Calculations on Sn3PbSSeTe2 (I4mm) with r2SCAN meta-GGA (remark: doubtful: it includes the strain energy of another functional's geometry) yield an energy of mixing from Pb4SSeTe2 and Sn4SSeTe2 in the P4mm structure of 2.404 meV/atom.